Calculated properties

formula	symmetry	case	theory	remark	result
ThCr2Si2-type SrPd$_2$Sb$_2$	-	-	revTPSS	-	electronic density of states near the Fermi level (within about 0.2 eV) 0.368 states/eV per atom
trigonal NbMoCN	P3m1	P3m1 site ordering, fraction of unlike pairs = 25%	r²SCAN	-	electronic density of states near the Fermi level (within about 0.4 eV) 0.318 states/eV per atom
tetragonal Ti$_2$CN	P4/mmm	under uniaxial strain of -1% in the [100] direction	PBEsol	-	V/N 9.5 Å^3/atom
Mn3Fe3Sn2	P-6m2	+3% biaxial strain in the (0001) plane	LDA	doubtful: the cell may not be fully relaxed	electronic density of states near the Fermi level (within about 0.2 eV) 0.949 states/eV per atom; spin polarization near E$_F$ -26.12 %; highest spin moment of any atom 3.167 μ_B